Computed values

When the (0 0 1) surface plane of α-trititanium pentaoxide (t_film = 9.9 Å) is calculated with PBEsol, the mean nearest-neighbour distance is 1.883 angstrom, the extent of the slab's atomic coordinates along the surface normal is 8.609 angstrom and the minimum nearest-neighbour distance is 1.762 angstrom.
When a sheet of graphite (carbon) (#194) (N = 5 layers) is calculated with r²SCAN+rVV10, the mean nearest-neighbour distance is 1.418 angstrom, the thickness between the outermost atoms is 13.41 angstrom and the mean layer spacing is 3.352 angstrom.
When the (101) surface of Ni2B (I4/mcm) (6.5 Å film) is calculated with PBE, the mean nearest-neighbour distance is 2.023 angstrom, the extent of the slab's atomic coordinates along the surface normal is 5.248 angstrom and the minimum nearest-neighbour distance is 1.954 angstrom.
When the (112̄0) surface plane of ZrTiCS (#160) (t_film = 5.0 Å) is calculated with PBE, the mean nearest-neighbour distance is 2.250 angstrom, the extent of the slab's atomic coordinates along the surface normal is 3.866 angstrom and the minimum nearest-neighbour distance is 2.096 angstrom.
When a sheet of CuSbPCl (P3m1) (1 layer) is calculated with PBE+D3(BJ), the mean nearest-neighbour distance is 2.502 angstrom, the thickness between the outermost atoms is 4.064 angstrom and the a is 3.703 angstrom.
When the (112̄0) surface plane of CaCdGeP₂ (#186) (t_film = 7.9 Å) is calculated with PBEsol, the mean nearest-neighbour distance is 2.485 angstrom, the extent of the slab's atomic coordinates along the surface normal is 6.557 angstrom and the minimum nearest-neighbour distance is 2.322 angstrom.
When the (1 0 0) surface plane of LaCo₂GeSi (#107) (t_film = 8.0 Å) is calculated with PBE, the mean nearest-neighbour distance is 2.393 angstrom, the extent of the slab's atomic coordinates along the surface normal is 6.406 angstrom and the minimum nearest-neighbour distance is 2.196 angstrom.
We ran PBE+D3(BJ) on a sheet of ordered SnS₀.₆Se₁.₄ (#8) (N = 2 layers) and found that its mean nearest-neighbour distance is 2.658 angstrom, its thickness between the outermost atoms is 9.370 angstrom and its mean layer spacing is 5.992 angstrom.
We ran r2SCAN on the (1 1 0) surface plane of aluminium nitride (#216) (t_film = 18.6 Å) and found that its mean nearest-neighbour distance is 1.866 angstrom, its extent of the slab's atomic coordinates along the surface normal is 16.95 angstrom and its minimum nearest-neighbour distance is 1.779 angstrom.
We ran PBE+D3(BJ) on a sheet of TeCrO₆ (#6) (1L) and found that its mean nearest-neighbour distance is 1.725 angstrom, its thickness between the outermost atoms is 4.210 angstrom, its a is 3.858 angstrom and its b-axis lattice constant is 6.128 angstrom.
When a (100) film of WMoSi4 (about 8 Å thick ({001} on the underlying tetragonal axes), with Al for the outermost Si) is calculated with PBE, the mean nearest-neighbour distance is 2.607 angstrom, the thickness between the outermost atoms is 6.624 angstrom and the distance from a substituent to the closest unsubstituted atom of the slab is 2.635 angstrom.
We ran PBE on the (0 0 1) surface plane of elemental rhodium (t_film = 7.7 Å) and found that its mean nearest-neighbour distance is 2.657 angstrom, its extent of the slab's atomic coordinates along the surface normal is 5.621 angstrom and its minimum nearest-neighbour distance is 2.657 angstrom.
We ran PBE on the (0 0 1) surface plane of clinopyroxene magnesium metagermanate (#15) (t_film = 5.1 Å) and found that its mean nearest-neighbour distance is 1.813 angstrom, its extent of the slab's atomic coordinates along the surface normal is 4.455 angstrom and its minimum nearest-neighbour distance is 1.713 angstrom.
We ran r²SCAN+D3(BJ) on a sheet of HfTiS4 (C2/c) (2 layers) and found that its mean nearest-neighbour distance is 2.449 angstrom, its thickness between the outermost atoms is 8.688 angstrom and its mean layer spacing is 5.809 angstrom.
We ran PBE+D3(BJ) on a sheet of SnPtS₂Se₂ (#12) (1L) and found that its mean nearest-neighbour distance is 2.481 angstrom, its thickness between the outermost atoms is 3.141 angstrom, its a is 3.678 angstrom and its b-axis lattice constant is 6.340 angstrom.
When the (112̄0) surface plane of TiTaC₂ (#166) (t_film = 4.6 Å) is calculated with PBEsol, the mean nearest-neighbour distance is 2.125 angstrom, the extent of the slab's atomic coordinates along the surface normal is 3.232 angstrom and the minimum nearest-neighbour distance is 2.078 angstrom.
We ran PBEsol on a sheet of Hf₂Zr₂Se₄Te₃S and found that its mean nearest-neighbour distance is 2.664 angstrom, its thickness between the outermost atoms is 3.433 angstrom, its a is 7.517 angstrom, its b-axis lattice constant is 13.04 angstrom, its mean Hf–neighbor distance (6 nearest neighbors) is 2.705 angstrom and its mean Zr–neighbor distance (6 nearest neighbors) is 2.751 angstrom.
We ran PBEsol on the (110) surface of Ti2GaAl (Pmmm) (9.2 Å film) and found that its mean nearest-neighbour distance is 2.742 angstrom, its extent of the slab's atomic coordinates along the surface normal is 7.050 angstrom and its minimum nearest-neighbour distance is 2.725 angstrom.
We ran PBEsol on the (112̄0) surface plane of In₂NAs (#160) (t_film = 5.8 Å) and found that its mean nearest-neighbour distance is 2.244 angstrom, its extent of the slab's atomic coordinates along the surface normal is 4.854 angstrom and its minimum nearest-neighbour distance is 2.077 angstrom.
When the (110) surface of HfTi2 (C2/m) (8.6 Å film) is calculated with LDA, the mean nearest-neighbour distance is 2.732 angstrom, the extent of the slab's atomic coordinates along the surface normal is 7.590 angstrom and the minimum nearest-neighbour distance is 2.665 angstrom.
When the (100) surface of FePtPd2Ni2 (C2) (6.5 Å film) is calculated with PBEsol, the mean nearest-neighbour distance is 2.536 angstrom, the extent of the slab's atomic coordinates along the surface normal is 4.453 angstrom and the minimum nearest-neighbour distance is 2.509 angstrom.
We ran PBE on the (0 0 1) surface plane of BaPtAs (#198) (t_film = 10.2 Å) and found that its mean nearest-neighbour distance is 2.713 angstrom, its extent of the slab's atomic coordinates along the surface normal is 9.319 angstrom and its minimum nearest-neighbour distance is 2.410 angstrom.
When the (1 1 0) surface plane of MnFe (#221) (t_film = 9.7 Å) is calculated with LDA (remark: doubtful), the mean nearest-neighbour distance is 2.325 angstrom, the extent of the slab's atomic coordinates along the surface normal is 8.079 angstrom and the minimum nearest-neighbour distance is 2.244 angstrom.
When the (1 0 0) surface plane of LaNi₂As₂ (#129) (t_film = 8.4 Å) is calculated with PBEsol, the mean nearest-neighbour distance is 2.454 angstrom, the extent of the slab's atomic coordinates along the surface normal is 6.856 angstrom and the minimum nearest-neighbour distance is 2.314 angstrom.